Calculated properties

| Compound | System | Method | Remark | Result |
|---|---|---|---|---|
| In(OH)2(H2O)-SbH2 + H2O2 reaction in water (In–Sb bond oxidation, cluster model of InSb) | 3 further explicit waters, etchant at 1 mol/L, multistep oxidation | ωB97M-V/C-PCM//B3LYP-D4 | this method missed its lab check; probably too high, as this functional overestimates saddles with a long O-O bond; includes the metal's uptake of water; the metal may hold too few waters | Gibbs energy of the second transition state relative to the separated reactants (Sb-O forms, In-Sb breaks, O-O breaks and H transfer, 25 °C) 81.8 kJ/mol |
| reaction Ta((CH3)3CN)(N(CH3)2)2(NH2)* → Ta((CH3)3CN)(HN(CH3)2)(N(CH3)2)(NH)* on N-terminated ε-TaN(10-11) | - | RPBE//rev-vdW-DF2 | the barrier may be far too high, as the path may not begin at the reactant's lowest pose | activation barrier from the adsorbed reactant 1.49 eV |
| In-Ga-Zn oxide (amorphous, 2:3:1 metal atomic ratio) | Ga atom (with a share of the trapped electrons; neighbours O at 1.90, 1.97, 1.97 and 2.00 Å; nearest metal Ga at 2.91 Å; 1.83 Å from the defect) at an O vacancy (charge 0; the missing O was bonded to 1 In and 2 Ga; nearest metals In at 1.6 Å, Ga at 1.8 Å, Ga at 2.1 Å, In at 2.9 Å and In at 3.6 Å) | LAK on r²SCAN geometries | such values missed their lab check; a learned potential made the glass | quadrupole coupling C_Q of ⁷¹Ga 23.1 MHz; field-gradient asymmetry η 0.18 |
| AlCl* dissociation to Al* and Cl* on the Rh(100) surface | - | harmonic transition-state theory on r²SCAN+rVV10//rev-vdW-DF2 | the same calculation in rev-vdW-DF2 missed its lab check on barriers | log10 of the forward rate constant in s⁻¹ (200 °C) 4.3; log10 of the forward rate constant in s⁻¹ (300 °C) 5.7; log10 of the forward rate constant in s⁻¹ (400 °C) 6.6; log10 of the backward rate constant in s⁻¹ (300 °C, per site at unit coverages) 6.2; log10 of the reaction probability per collision from the gas (300 °C) 0.0 |
| clean Ge-terminated Si(001)-(2×1) | neutral Sb atom on Si's site, 2.36 nm² cell | rev-vdW-DF2//r²SCAN+rVV10 | r2SCAN+rVV10 missed its lab check; may include the trapping of the dopant's carrier; the reference's carrier lies at the surface, so it depends on that one's depth | segregation energy from the ninth atomic layer to the second atomic layer (negative if favourable) -0.70 eV |
| clean Cu2O(111) | surface O atom (bonded to H and 3 Cu; 0.1 Å below the adsorbate-free surface's top heavy atom) beside reacted HF (split into F (on Cu) and H (on O)), coverage 0.81 per nm² | HSE06 ΔSCF on r²SCAN+rVV10 geometries | its lab check passed, but had no case like this; another termination may be more stable; the surface is metastable, as it has a lower form; includes a rearrangement of the slab; other products may be lower | core-level O 1s binding energy (from the vacuum level of the adsorbate-free surface, calibrated to one measured line) 537.90 eV; core-level O 1s binding-energy shift (relative to the substrate's own line) 2.23 eV |
| a-In-Zn-O (cation ratio In:Zn = 1:5) | O atom (bonded to 1 In and 3 Zn at 1.96 to 2.24 Å), defect-free, quenched sample 6 | DFT-r2SCAN | such values missed their lab check; a learned potential made the glass | quadrupole coupling C_Q of ¹⁷O 3.53 MHz; field-gradient asymmetry η 0.43 |
| grain-boundary diffusion of P along the Σ11 (113)[1-10] symmetric tilt boundary of fcc Cu | - | RPBE | the same calculation in r2SCAN missed its lab check | segregation energy from its most stable site in bulk Cu (negative if bound) -0.20 eV |
| B on Si's site with added H near the interface of pseudomorphic Si0.75Ge0.25 on Si(001) | 0.7 Å into the Si from interface 1 | DFT-r2SCAN | one site in one model; not checked against measurements | passivation reaction energy (negative if exothermic) exchanging atoms with H2 molecules (Fermi level at mid-gap of Si0.75Ge0.25) 0.73 eV |
| low-density a-InGaZnO4 model with ρ = 5.24 g·cm⁻³ | 16 O atoms (those within 4 Å of the defect) at an O vacancy with one H 2.6 Å away (charge -1; as H on metal; the missing O was bonded to 2 In and 2 Zn; the metals nearest to the vacant site are In at 1.6 Å, In at 2.0 Å, Zn at 2.2 Å, Zn at 2.3 Å and Ga at 3.4 Å) | DFT-r2SCAN | not checked against measurements; a learned potential made the glass; metals trap two of the electrons, and in HSE06 such forms are almost never as stable as charge +1; without the cell's charged background, about 0.2 eV higher per unit of positive charge | mean initial-state O 1s binding-energy shift (relative to the same atoms without the defect) -0.11 eV |
| thermal ALD of TaSi2 on Si-terminated TaSi2(10-12) from Ta((CH3)3CN)(N(CH3)2)3, then SiH2I2 | doses: 10 Pa for 2 s then 100 Pa for 10 s, with 5 s purges | a mean-field microkinetic model on r²SCAN+rVV10//rev-vdW-DF2 (worse than guessing on published processes) | this model missed its lab check; growth from the precursor alone may be false; the model has no sink for the precursor's carbon, so any that stays limits growth; some by-products' volatility is assumed; saturation is unsure, as dense layers rebuild the surface; no growth of TaSi2, with solid Si3N4 favoured; that may be false, as this functional puts deposition too far uphill | net Si growth per cycle (400 °C) 0.0060 atoms/nm²; net Ta growth per cycle (400 °C) 0.00 atoms/nm² |
| layered hexagonal (held flat) ZnO with Cd on 8.33% of the cation sites | clamped to the wurtzite phase's (0001) plane at 0% biaxial strain, one quasi-random Zn44Cd4O48 cell | DFT (LDA) | not checked against measurements | energy relative to the wurtzite film 261.9 meV per formula unit |